PBE+D3(BJ) gives Na2LiGa3S3Se3(10-10) [#157] (11.1 Å film) (remark: doubtful: the cells may differ in a second way, such as a distortion that only some of them made, so their differences needn't come from the stated change) an electron affinity (EA) of 4.01 eV.

PET-OMAD-S (machine-learned potential) gives Zn3CdSe4 [P-43m] a V/N of 23.7 Å³/atom.

r²SCAN predicts that Heusler-type Mn3Si(110) (6.0 Å film) has a net spin moment of 1.92 μ_B/atom.

PBEsol predicts that RuCuAl4(100) [#97] (5.9 Å film) has a mean nearest-neighbor separation of 2.477 Å, an extent of the slab's atomic coordinates along the surface normal of 4.651 Å and a separation of the closest pair of atoms of 2.461 Å.

PET-MAD-S 1.6 (machine-learned potential) gives Ga2AlAs2Sb [#156] (remark: without LO-TO splitting) a top zone-centre optical mode of 363 cm-1.

PBE+D3(BJ) predicts that a sheet of Hf3SSe3Te2 [Cm] (2 layers) has a computed bandgap energy of 0.00 eV.

HSE06@PBE gives SnO2(0001) [#154] (12.5 Å film) a computed bandgap energy of 3.20 eV. Experiment gives SnO2 (P42/mnm) a band gap of 3.5 eV (n-type electrode).

r2SCAN+rVV10 gives WMo3Te8 [#25] a computed max. energy gap near EF of 0.893 eV and a computed HOMO-LUMO gap of 0.893 eV.